Cl-modified Si(100) (10.2 Cl nm⁻² added to the bare p(2×2) buckled-dimer reconstruction), one impact of a neutral 25 eV Kr atom, normal incidence, impact parameter 1.55 Å to Cl (0.7 Å below the top) and 1.81 Å to another Cl (1.9 Å below the top), slab at 0 K, depths below the host's highest atom, negative above it; r2SCAN molecular dynamics (remark: one trajectory, not a mean); potential energy change at 558.6 fs: 8.40 eV